Compound; Space group; Method; Remark; Calculated band gap [eV]
NiSnO3; R3c; DFT (PBEsol); not the ground state; 0.00